Computed values

At the HSE06 hybrid DFT level, monoclinic Al₂Ba₃N₄ (space group C2/c) shows a computed direct gap E_g^dir of 2.39 eV and a computed E_g (with SOC) of 2.26 eV. According to r2SCAN meta-GGA, Sr2NiCuGe4 (space group Amm2) has an average imaginary part of the interband relative permittivity (800–2500 nm) of 29.